Simulation summary

Crystal	Symmetry	Case	Method	Remark	E_form [eV]
Cd₅HgS₄Te₂	P1	neutral S-site vacancy (site 4 of 4), pure-element reservoirs, 24-atom supercell	MACE-MPA-0+D3(BJ) (machine-learned potential)	-	1.64
Hf₂ZrTiN₂	Amm2	neutral Hf antisite on the Zr site, pure-element reservoirs, 24-atom supercell	SevenNet-l3i5 (machine-learned potential)	-	-0.01
In₅Ga₃Te₈	I4/mmm	neutral Ga-site vacancy (site 2 of 2), pure-element reservoirs, 32-atom supercell	vdW-DF2	doubtful: it includes the strain energy of another functional's geometry	0.11
SnGe₂Si₃N₈	R3m	neutral Si-site vacancy, pure-element reservoirs, 28-atom supercell	DFT (LDA)	doubtful: it includes the strain energy of another functional's geometry	10.04
SrPdZnGa2	I-4m2	neutral Zn-on-Pd antisite, 25-atom cell, from the pure elements	DFT (r2SCAN)	-	0.65
YSc5AlN7	Cm	neutral N vacancy (site 1 of 7), 28-atom cell, from the pure elements	hybrid DFT (HSE06)	doubtful: it includes the strain energy of another functional's geometry	4.03
Au₁₃Cu₃	Amm2	neutral Au-site vacancy (site 5 of 7), 32-atom cell, Au-rich growth conditions	hybrid DFT (HSE06)	doubtful: it includes the strain energy of another functional's geometry	0.78
In₃AlAsSb₃	C2	neutral Al interstitial, pure-element reservoirs, 48-atom supercell	rev-vdW-DF2	doubtful: it includes the strain energy of another functional's geometry	1.83
MgZn₃Se₄	P4̄3m	neutral Se-site vacancy, pure-element reservoirs, 32-atom supercell	hybrid DFT (HSE06)	doubtful: it includes the strain energy of another functional's geometry	3.87
In₂Ga₂Se₃Te	Cm	neutral Te-site vacancy, pure-element reservoirs, 48-atom supercell	optPBE-vdW	doubtful: it includes the strain energy of another functional's geometry	1.60
SrAu₃In₃	Pmmn	neutral B interstitial, pure-element reservoirs, 28-atom supercell	SCAN+rVV10	doubtful: it includes the strain energy of another functional's geometry	1.89
In₁₀Sn₄Bi	I4/m	neutral In-site vacancy (10-fold site), pure-element reservoirs, 30-atom supercell	PET-OMAD-S (machine-learned potential)	-	0.26
Nb2SSe3	P-6m2	neutral S vacancy, 36-atom cell, from the pure elements	DFT (LDA)	doubtful: it includes the strain energy of another functional's geometry	2.44
AlH3	Cmcm	neutral Al vacancy (site 1 of 2), 72-atom cell, Al-rich	DFT-PBEsol	-	3.61
MnPt5P	P4/mmm	neutral N interstitial, 28-atom cell, from the pure elements	PET-OMat-S (machine-learned potential)	-	2.46
MgCu2SiS2Se2	C2	neutral Mg interstitial, 32-atom cell, from the pure elements	TPSS	doubtful: it includes the strain energy of another functional's geometry	0.85